According to scalar-relativistic r2SCAN, an isolated pair of neutral N and Sn atoms (lowest electronic state found, classical scattering by the repulsive part of the potential, N striking Sn at rest, by laboratory energy) (remark: not checked against measurements) has a cross-section for nuclear stopping at an energy of 112 eV of 61.8 eV Å², a cross-section for nuclear stopping at an energy of 335 eV of 107 eV Å², a cross-section for nuclear stopping at an energy of 1118 eV of 175 eV Å² and a cross-section for nuclear stopping at an energy of 3354 eV of 233 eV Å².
According to r2SCAN + T-matrix and Boltzmann transport, interstitial nickel in cubic AlAs (neutral defects, 1 × 10²⁰ cm⁻³, 300 K, RTA) (remark: this method missed its lab check) has an upper cutoff frequency for 50% of the cumulative phonon thermal conductivity of 1.5 THz and a MFP at the 50% point of the phonon thermal conductivity accumulation function of 340 nm.
According to PBE0-D3(BJ), gaseous HfCl3(hmds) (hmds: bis(trimethylsilyl)amido) has a shortest Hf-Cl distance, centre to ligand of 2.322 Å, a max. Hf-Cl bond length (central atom to ligand) of 2.335 Å, a central-atom-to-ligand Hf-N distance of 1.987 Å, a q<sub>IAO</sub> of the central Hf of 1.27 e and an atoms-in-molecules (AIM) charge of the central Hf atom of 2.44 e.
According to optB88-vdW//r2SCAN+rVV10, the reaction C5H7O2* + H2O → Hacac + OH* at a full inhibitor layer of acetylacetone (enol) (bound by Hacac → C5H7O2* + ½ H2; 3.3 per nm²) on bare (110) face of molybdenum (slab cell with a surface area of 1.54 nm²) (remark: r2SCAN+rVV10 missed its lab check on layers' densities and losses; the reference surface relaxed to a lower form) has a reaction energy from the separated reactants to the adsorbed products of 0.18 eV, an energy of the separated products relative to the separated reactants of 1.57 eV, an energy of the separated products relative to the separated reactants, with surface annealing of 0.86 eV and a gaseous product desorption energy of 1.40 eV.
According to r2SCAN+rVV10//rev-vdW-DF2, solid Sc(hfac)3 (molecular crystal, space group P-3, Z = 6 in the primitive cell, hypothetical structure based on the Mo analogue) (remark: the same calculation in rev-vdW-DF2 missed its lab check on differences between like compounds) has a static energy of sublimation ΔE<sub>sub</sub>, phonons and molecular vibrations excluded of 161.3 kJ mol⁻¹ and an enthalpy change on sublimation at 298 K of 155.7 kJ mol⁻¹.
At the scalar-relativistic MP2 level, an isolated pair of neutral Cr and Pt atoms (lowest electronic state found, relative to the separate atoms) (remark: not checked against measurements) shows an energy relative to the separated atoms at R = 0.35 Å of 6882.1 eV, an energy relative to the separated atoms at R = 0.4 Å of 4676.4 eV, an energy relative to the separated atoms at R = 0.45 Å of 3274.7 eV, an energy relative to the separated atoms at R = 0.5 Å of 2359.5 eV, an energy relative to the separated atoms at R = 0.6 Å of 1289.8 eV and an energy relative to the separated atoms at R = 0.7 Å of 714.0 eV.
At the r2SCAN+rVV10 level, the reaction P-O + HCl → P-Cl + H-O of one molecule with one P-O bond in phosphorus-doped oxide (PSG) with 1 P per 8 Si (Si<sub>32</sub>P<sub>4</sub>O<sub>74</sub> cell) (at the saddle point for cleavage of one representative 1.56 Å bond between the attacked P, bound to 4 O, and the leaving O, bridging 1 P and 1 Si at 144°) (remark: the glass is a bond-switching model; other bonds change too; the highest of 2 saddles; a higher saddle may lie on the way) shows a distance of the departing oxygen atom from the attacked phosphorus atom of 1.57 Å, a P(attacked)–Cl(molecule) distance of 2.38 Å, a Cl–H distance (Cl from the molecule, H the transferred atom) of 2.19 Å and a distance between the leaving O and the transferred H of 3.14 Å.
At the RPBE//rev-vdW-DF2 level, CH<sub>2</sub>CHCH<sub>2</sub>* + O* → CH<sub>2</sub>CCH<sub>2</sub>* + OH* on Ru(0001) (remark: not checked against measurements) shows an energy change of the surface reaction, each species adsorbed on its own of 0.53 eV.
According to PBE0-D3(BJ)//ωB97X-D3(BJ), the product complex of the gas-phase reaction HfCp2Cl2 + Si(OH)(NH2)3 → Hf(OSi(NH2)3)CpCl2 + CpH (singlet; second reactant: a molecular model of a silanol on nitride; surface modeled: silicon nitride) (remark: not checked against measurements) has an enthalpy relative to the separated reactants at 298 K of -49.5 kJ mol⁻¹.
At the r2SCAN+rVV10 level, the reaction Hf-O + H2O → Hf-OH + H-O of one molecule with one Hf-O bond in amorphous HfSiO4 (lowest found in a search over such bonds) (remark: barely checked against measurements; a learned potential made the glass; probably about 0.2 eV too low, to judge by coupled cluster on molecules; the search is unsure in glasses with a metal; the molecule may have easier ways to react; the attacked bond doesn't fully break) shows an E<sub>TS</sub> (vs. free gas + empty glass) of -0.79 eV.
According to RPBE, the W adatom on Si-terminated W5Si3-type W5Si3(100) (lowest-energy termination, no surface reconstruction) (remark: not checked against measurements; may include the magnetism of the slab's underside; uses lower magnetic states in which it wasn't relaxed) has a ΔE<sub>f</sub>^eff vs. stoichiometric bulk at 300 °C of 0.61 eV.
According to r2SCAN+rVV10//rev-vdW-DF2, the dissociation of adsorbed Rh(CH<sub>2</sub>CHCH<sub>2</sub>)<sub>3</sub> into adsorbed Rh(CH<sub>2</sub>CHCH<sub>2</sub>)<sub>2</sub>(CH<sub>2</sub>CHCH) and H on H-precovered Rh(111) (12.7 H atoms per nm²) (lateral cell area: 1.57 nm²) (remark: the same calculation in rev-vdW-DF2 missed its lab check on clean surfaces' barriers; any barrier to entering the layer is left out; the slab's lower magnetic state isn't used) has an E<sub>TS</sub> relative to the gas-phase reactant of -0.83 eV.
At the r2SCAN level, a Zn atom (bonded to 3 O; to 4 O without the defect; 2.58 Å from the defect) at an O vacancy holding two H (charge +2; as one H on metal and a hydroxyl; the missing O was bonded to 2 In and 1 Zn; nearest metals In at 2.1 Å, In at 2.1 Å, Zn at 2.6 Å, Zn at 3.6 Å and Zn at 3.6 Å) in low-density a-InGaZnO<sub>4</sub> model with ρ = 5.53 g·cm⁻³ (remark: not checked against measurements; a learned potential made the glass; without the cell's charged background, about 0.2 eV higher per unit of positive charge; with the core hole its sign may differ) shows a Zn 1s binding energy shift in the initial-state approximation, relative to the Zn mean in the pristine film of 0.97 eV and an initial-state ΔBE(Zn 1s) vs. the same atom without the defect of 1.29 eV.
At the r2SCAN level, an O atom (of a hydroxyl; neighbours In at 2.11 Å (which has 5 O), In at 2.14 Å (6 O); H at 0.988 Å; 0.99 Å from the defect) at interstitial H (charge +1; as a hydroxyl; nearest metals In at 2.4 Å, In at 2.6 Å, In at 2.8 Å, In at 2.9 Å and In at 3.4 Å) in In-Ga-Zn oxide (amorphous, 3:1:2 metal atomic ratio) (remark: not checked against measurements; a learned potential made the glass; without the cell's charged background, about 0.2 eV higher per unit of positive charge; with the core hole its sign may differ) shows an O 1s binding energy shift in the initial-state approximation, relative to the O mean in the pristine film of 0.44 eV and an initial-state ΔBE(O 1s) vs. the same atom without the defect of 0.41 eV.
According to r2SCAN, a Si dangling bond (backed by three C) near the interface of SiO2 on 4H-SiC(11-20) (0.8 Å into the 4H-SiC from interface 2, total charge +1, reaction: Si-H → bare Si + H in a nearby bond) (remark: one path at one site in one model; the same calculation in HSE06 missed its lab check) has an energy of the transition state relative to the neutral passivated site alone and a hole at the valence edge of 4H-SiC of 2.63 eV and an energy of the final state relative to the neutral passivated site alone and a hole at the valence edge of 4H-SiC of 2.29 eV.
At the HSE06-D3//r2SCAN+rVV10 level, tBuNH2 adsorbed on Si(100)-(2×1), with one H on each dimer atom (molecularly adsorbed at 0.85 per nm²) (remark: not checked against measurements) shows an adsorbate binding energy E<sub>b</sub> (more negative = stronger binding) of -0.35 eV.
At the ωB97X-D3(BJ) level, gaseous TeBr4⁺ (doublet, cation of: tellurium tetrabromide) shows a zero-point energy of 0.084 eV, a smallest harmonic wavenumber of 50 cm^-1 and a highest harmonic vibrational frequency of 307 cm^-1.
According to B3LYP-D4/C-PCM, the aqueous cleavage of the Ge-Si bond of Ge(OSiH3)3-SiH3 (a cluster model of SiGe under its native oxide) by F⁻ (3 additional explicit H₂O, etchant at 1 mol L⁻¹, associative reaction path) (remark: this method missed its lab check; B3LYP-D4 and ωB97M-V disagree, so the saddle may be misplaced; ωB97M-V's barriers for Ge and SiGe are far above those from measured etch rates) has a Gibbs free energy rise ΔG (25 °C, between the two barrier-defining points of ωB97M-V) of 192.6 kJ mol⁻¹.
According to PBEsol, monoclinic (P21/c) HfO2 with N on 3.12% of the anion sites and compensating vacancies on 1.56% of the O sites (clamped to the polar phase's (111) plane at -2% biaxial strain, in its own lowest orientation, Hf32O61N2 cell) (remark: not checked against measurements; the monoclinic phase is strongly distorted) has a calculated VBM–CBM gap (counting any defect levels) of 3.40 eV.
At the LDA level, polar o-ZrO<sub>2</sub> with 6.25% of the cations replaced by Cr and 1.56% of the O sites left vacant as compensation (zero stress, single Zr<sub>30</sub>Cr<sub>2</sub>O<sub>63</sub> SQS, single domain, axis 1 ∥ long axis, axis 3 ∥ P (fluorite reference)) (remark: not checked against measurements) shows a piezoelectric coefficient d<sub>33</sub> of -4.2 pm/V, a piezoelectric coefficient d<sub>31</sub> of 0.4 pm/V, a piezoelectric coefficient d<sub>32</sub> of -2.5 pm/V, a piezoelectric coefficient d<sub>15</sub> of -0.7 pm/V, a piezoelectric coefficient d<sub>24</sub> of 8.9 pm/V and a d33,f (clamped film, along c) of -4.99 pm/V.
According to rev-vdW-DF2, CH<sub>2</sub>CCH* on Ir(211) (remark: this method missed its lab check) has a ΔE<sub>f</sub> [CH<sub>4</sub>(g)/H<sub>2</sub>(g) reference] of 1.98 eV.
According to r2SCAN, (Al,Y):ZrO<sub>2</sub>, tetragonal P42/nmc, 3.12% Al plus 3.12% Y cation-site substitution with compensating vacancies on 1.56% of O sites (fully relaxed Zr<sub>30</sub>AlYO<sub>63</sub> supercell, one special quasi-random structure) (remark: the same calculation in r2SCAN+rVV10 missed its lab check) has a total energy difference with respect to the polar Pca2_1 polymorph of -1.4 meV per formula unit.
According to harmonic transition-state theory on rev-vdW-DF2, the reaction SiCl2I* → SiClI* + Cl* on Si-terminated C49-TiSi2(021) (axes a < c < b) (remark: this method missed its lab check on barriers; the surface itself rearranges; a bond is so stretched that an adsorbate may be little more than its pieces; the barrier may be far too high, as the path may not begin at the reactant's lowest pose) has a decadic logarithm of the forward rate coefficient in s⁻¹ at 200 °C of 6.9, a decadic logarithm of the forward rate coefficient in s⁻¹ at 300 °C of 8.0 and a decadic logarithm of the forward rate coefficient in s⁻¹ at 400 °C of 8.7.
According to PBEsol, the band of the N-H stretch of NH bonded to three Ti (12 modes per cell) on TiN(111), with a full layer of NH in the places of the next N (A<sub>cell</sub> = 0.9 nm²) (remark: an idealized termination) has an avg. bond length (stretching bonds) of 1.024 Å.
According to r2SCAN+rVV10, Si-doped wurtzite GaN with Si on 12.5% of cation sites and charge-compensating vacancies on 4.17% of cation sites (zero stress, single Ga<sub>40</sub>Si<sub>6</sub>N<sub>48</sub> SQS, homogeneous polarization switching via the nonpolar h-BN-like phase) has an average anion displacement during polarization switching, measured against the cations of 1.262 Å and a path-averaged Z* per anion of -2.98 e.
According to r2SCAN on HSE06 geometries, interstitial fluorine next to an oxygen dopant on a carbon site in 4H-SiC (4H polytype, charge 0, spin 1/2, on the quasi-cubic site of C, about Cs symmetry, nucleus: Si with 4 C at 1.88 to 1.89 Å, 5.0 Å from the atom with the most spin, mean of 2 alike) has a site spin magnetisation (Voronoi-cell integration) of 0.007 electrons.
According to PBEsol, Rh5 cluster on W(110) (lowest total energy among the structures sampled, no cluster-surface reaction) (remark: the same calculation in r2SCAN+rVV10 missed its lab check) has a binding energy per atom relative to isolated adatoms (positive = bound) of 0.20 eV, an E_(N−1) + E<sub>1</sub> − E<sub>N</sub> (adsorbed clusters and isolated adatom) of 0.31 eV, a formation energy per atom relative to the bulk metal of -0.61 eV, an average binding energy per atom of the supported cluster, free-atom reference (positive = bound) of 7.28 eV and an energy cost of dividing into two surface-bound clusters with 3 and 2 atoms of 0.55 eV.
According to rev-vdW-DF2, SiBr<sub>3</sub>Cl/Mo<sub>3</sub>Si(110) (Si-terminated) has a shortest Br–Mo bond length between adsorbate and surface of 2.92 Å, a d(Cl–Si) in the adsorbate of 2.04 Å and a longest Si-Br bond length in the adsorbate of 2.26 Å.
At the r2SCAN level, an In atom (bonded to 4 O; to 5 O without the defect; 3.63 Å from the defect) at an O vacancy holding one H (charge +1; as H on metal; the missing O was bonded to 4 In; nearest metals In at 2.1 Å, In at 2.2 Å, In at 2.3 Å, In at 2.6 Å and In at 3.5 Å) in In-Ga-Zn oxide (amorphous, 10:1:1 metal atomic ratio) (remark: such values missed their lab check, which had only other elements; a learned potential made the glass) shows a ¹¹⁵In quadrupolar coupling constant C_Q of -295 MHz and a η<sub>Q</sub> of 0.48.
According to ωB97M-V//ωB97X-D3(BJ), gaseous SnCl3(NEtMe) (name: trichloro(ethylmethylamido)tin) has a Cl 3p weight in the excess-electron MO of the relaxed anion of 42 %, a Sn 5s weight in the excess-electron MO of the relaxed anion of 33 %, a Sn 5p weight in the excess-electron MO of the relaxed anion of 16 % and an rms radius of the anion orbital holding the extra electron after geometry relaxation of 2.3 Å.
According to r2SCAN+rVV10//rev-vdW-DF2, H<sub>2</sub>* on the Si-terminated RhSi(011) surface (MnP structure type, axes b < a < c) (remark: the same calculation in rev-vdW-DF2 missed its lab check on binding energies) has a ΔG of adsorption at 200 °C and a pressure of 10 Pa, harmonic adsorbate model of 0.66 eV, a ΔG of adsorption at 300 °C and a pressure of 10 Pa, harmonic adsorbate model of 0.79 eV and a ΔG of adsorption at 400 °C and a pressure of 10 Pa, harmonic adsorbate model of 0.93 eV.
At the RPBE//r2SCAN+rVV10 level, the etch step (*Ge)SiF3 + *Ge-F → *Ge + *Ge + SiF4(g) (SiF4 leaving, with a neighbour's F; once the site has reacted with 2 F2) on Si<sub>0.5</sub>Ge<sub>0.5</sub>(100)-(2×1) with one F per dimer atom (Si site with initial d(Si–F) = 1.56, 1.59, 1.59 Å and d(Si–Ge) = 2.36 Å, 1.22 nm² supercell) (remark: r2SCAN+rVV10 missed its lab check on desorption; one random arrangement of the alloy) shows a net reaction energy after product desorption of -1.62 eV and an energy change on desorption of the gaseous product of -0.27 eV.